Calculated properties

* NiAl (CsCl prototype), Σ5 (310)[001] symmetric tilt GB, W on Ni site, one solute atom per 0.78 nm²: PBEsol (remark: not checked against measurements) segregation energy from a substitutional site in bulk NiAl (negative if bound) (most stable site) -1.34 eV